First-principles data

When ZrNbSi2Bi2 (P4mm) (-1.2% uniaxial strain along [001]) is calculated with PBEsol, the energy difference ΔE with respect to the unstrained lattice is 1.415 meV per atom and the σ$_{uniaxial}$ (tensile > 0) is -1.747 GPa.

We ran PBEsol on trigonal In$_3$Ga$_3$P$_2$As$_4$ (#156) (+2.4% (11-20) biaxial strain) and found that its energy difference ΔE with respect to the unstrained lattice is 10.52 meV per atom and its avg. in-plane stress (+ = tension) is 2.955 GPa.